DFT results

r²SCAN run on YNi6Si6 (space group P-4b2), (001) surface plane, top layer a half-occupied layer of Y, then 2 Si finished: outer atoms move out from slab middle (Y) = -0.39 Å
r2SCAN+rVV10 run on KPb2Br5 (space group I4/mcm), (112) surface plane, top layer a half-occupied layer of Br, then a half-occupied layer of K2Pb2, Br, a half-occupied layer of Br and Pb finished: outer atoms move out from slab middle (Br) = -0.12 Å
r²SCAN run on Sr4Ca5 (space group I4/mmm), (100) surface plane, top layer a half-occupied layer of Sr2Ca, then 2 Ca finished: outer atoms move out from slab middle (Sr) = -0.10 Å, outer atoms move out from slab middle (Ca) = -0.16 Å
r²SCAN run on La3MnGaS7 (space group P6_3), (10-10) surface plane, top layer S, then S and La finished: outer atoms move out from slab middle (S) = -0.12 Å
r²SCAN run on Cr2C (space group Pnnm), (101) surface, ending in Cr over C finished: outer atoms move out from slab middle (Cr) = -0.19 Å
r²SCAN run on K4Ru(NO2)6 (space group R-3), (0001) surface, ending in K over 3 O finished: outer atoms move out from slab middle (K) = -0.20 Å
r2SCAN+rVV10 run on InSb3S6 (space group P2_1/m), (001) surface plane, top layer S, then Sb and S finished: outer atoms move out from slab middle (S) = -0.03 Å
r2SCAN+U run on alpha-FeF3, (10-14) surface plane, top layer F, then FeF finished: outer atoms move out from slab middle (F) = 0.43 Å
r²SCAN run on Ba2Pd2Ga3 (space group C2/m), (001) surface, ending in half a plane of Ga over Pd finished: outer atoms move out from slab middle (Ga) = -0.35 Å
r²SCAN run on delta1-LiZnPO4, (100) surface plane, top layer LiZnO2, then O finished: outer atoms move out from slab middle (Zn) = -0.46 Å, outer atoms move out from slab middle (Li) = -0.10 Å
r²SCAN run on C14 NbMn2, (0001) surface plane, top layer a half-occupied layer of Mn, then Nb finished: outer atoms move out from slab middle (Mn) = 0.05 Å
r2SCAN+rVV10 run on Ba(OH)2·H2O (space group Pmc2_1), (010) surface plane, top layer OH, then 2 H finished: outer atoms move out from slab middle (O) = -0.40 Å, outer atoms move out from slab middle (H) = 0.48 Å
r2SCAN+U run on FePO4 (space group Cmcm), (010) surface plane, top layer a half-occupied layer of Fe, then 2 O finished: outer atoms move out from slab middle (Fe) = -1.49 Å
r²SCAN run on Bi3(TeO6)(BO3) (space group P6_3), (10-10) surface plane, top layer a half-occupied layer of O, then a half-occupied layer of O and O finished: outer atoms move out from slab middle (O) = -0.20 Å
r²SCAN run on CuAuF4 (space group P-1), (001) surface plane, top layer Au, then F finished: outer atoms move out from slab middle (Au) = -1.07 Å
r²SCAN run on Ag2BeSiSe4 (space group I-4), (110) surface, ending in half a plane of AgBe over Se finished: outer atoms move out from slab middle (Ag) = -0.71 Å, outer atoms move out from slab middle (Be) = -1.25 Å
r²SCAN run on walstromite (BaCa2Si3O9), (001) surface plane, top layer O, then 2 O finished: outer atoms move out from slab middle (O) = -0.17 Å
r2SCAN+rVV10 run on ThSe2 (space group Pnma), (011) surface plane, top layer Se, then Se and Th finished: outer atoms move out from slab middle (Se) = -0.13 Å
r²SCAN run on EuCo2Al9 (space group P6/mmm), (11-20) surface, ending in half a plane of Al over 2 Al and EuCo2Al3 finished: outer atoms move out from slab middle (Al) = -0.20 Å
r²SCAN run on KBiO2 (space group C2/c), (010) surface plane, top layer K, then Bi finished: outer atoms move out from slab middle (K) = -0.06 Å
r²SCAN run on TiV2Se4 (space group C2/m), (20-1) surface plane, top layer Se, then VSe finished: outer atoms move out from slab middle (Se) = -0.01 Å
r²SCAN run on TiNi2Cu (space group Pmmn), (010) surface plane, top layer a half-occupied layer of Ni, then TiCu finished: outer atoms move out from slab middle (Ni) = -0.26 Å
r²SCAN run on Zr5Sn3N (space group P6_3/mcm), (10-11) surface plane, top layer a half-occupied layer of ZrSn, then ZrSn and Zr finished: outer atoms move out from slab middle (Sn) = 0.12 Å, outer atoms move out from slab middle (Zr) = -0.47 Å
r2SCAN+U run on Sr4Mn3O10 (space group Cmce), (010) surface, ending in O over Sr and Mn finished: outer atoms move out from slab middle (O) = 0.00 Å
r²SCAN run on RbMgPO4 (space group Pnma), (001) surface plane, top layer O, then Rb finished: outer atoms move out from slab middle (O) = -0.51 Å
r²SCAN run on C40 NbGe2, (10-10) surface plane, top layer a half-occupied layer of Nb, then 2 Ge finished: outer atoms move out from slab middle (Nb) = -0.40 Å
r²SCAN run on half-Heusler TiPtSn (space group F-43m), (110) surface, ending in TiPtSn over TiPtSn finished: outer atoms move out from slab middle (Ti) = -0.15 Å, outer atoms move out from slab middle (Pt) = -0.16 Å, outer atoms move out from slab middle (Sn) = 0.26 Å
r²SCAN run on hexagonal BaTiO3 (space group P6_3/mmc), (10-10) surface plane, top layer 2 O, then Ba2Ti2O2 finished: outer atoms move out from slab middle (O) = -0.12 Å
r2SCAN+U+rVV10 run on MnSb2F12 (space group P-1), (001) surface, ending in F over F, F and Sb finished: outer atoms move out from slab middle (F) = 0.01 Å
r2SCAN+rVV10 run on BiSbS3 (space group Pnma), (001) surface plane, top layer S, then Sb finished: outer atoms move out from slab middle (S) = 0.00 Å
r²SCAN run on MgGe(PO4)2 (space group C2/m), (001) surface plane, top layer a half-occupied layer of Ge, then O finished: outer atoms move out from slab middle (Ge) = -0.21 Å
r²SCAN run on chalcocyanite (CuSO4), (011) surface plane, top layer a half-occupied layer of CuO2, then O finished: outer atoms move out from slab middle (Cu) = -0.91 Å